| Formula | Symmetry | Method | Remark | Result |
|---|---|---|---|---|
| hexagonal vanadium indium nitride (V₂InN) | P6₃/mmc, hexagonal | PBEsol | without LO-TO splitting | highest-frequency Γ mode without LO–TO splitting 629 cm⁻¹ |
| B4NPAs2 | Pm | HSE06 | - | CBM effective mass 0.48 mₑ |
| tetragonal intermetallic NbIn₃ | I4/mmm, tetragonal | PBEsol | - | average volume per atom 20.3 Å³ per atom |
| tetragonal TiSiC₂ | P-4m2, tetragonal | r²SCAN | - | a 3.190 Å; c lattice constant 4.619 Å; ρ 3.532 g cm⁻³; mean nearest-neighbour distance 1.942 Å; shortest bond length from C to its first coordination sphere 1.913 Å; maximum first-shell C–neighbour separation r_max 2.029 Å |
| tetragonal indium gallium arsenide (InGa₅As₆) | P-4m2, tetragonal | PET-MAD-S 1.6 (machine-learned potential) | - | enthalpy of formation -0.42 eV per atom |
| tetragonal yttrium manganese iron germanide (YMnFeGe₂) | I-4m2, tetragonal | PET-OMat-S (machine-learned potential) | - | average volume per atom 16.6 Å³ per atom |
| trigonal Hf₂Nb₂CN₃ | P-3m1, trigonal | HSE06 | - | DOS within ~0.2 eV of EF 0.236 states/eV per atom; arithmetic mean of the Voigt and Reuss shear moduli 176.3 GPa; E_Hill 441.7 GPa; elastic stiffness constant C11 570.6 GPa; elastic stiffness constant C12 175.8 GPa; elastic stiffness constant C13 134.6 GPa |
| tetragonal intermetallic MgZr₆Al | P4/mmm, tetragonal | HSE06 | - | average volume per atom 21.6 Å³ per atom |
| trigonal strontium calcium phosphide (SrCa₂P₂) | P-3m1, trigonal | SevenNet-l3i5 (machine-learned potential) | without LO-TO splitting | highest-frequency Γ mode without LO–TO splitting 253 cm⁻¹ |
| cubic cobalt silicide (Co₂Si) | Fm-3m, cubic | PBEsol | - | DOS within ~0.2 eV of EF 1.415 states/eV per atom; mean Fermi velocity ⟨vF⟩ 3.009 10⁵ m/s; spin polarisation near the Fermi level -37.42 %; largest on-site spin moment 0.261 μB |
| tetragonal indium gallium aluminum antimonide (InGa₂Al₂Sb₅) | I-4m2, tetragonal | HSE06 | - | computed energy gap 0.97 eV |
| tetragonal intermetallic WPtNi | P4/nmm, tetragonal | PET-OMat-S (machine-learned potential) | - | enthalpy of formation -0.09 eV per atom |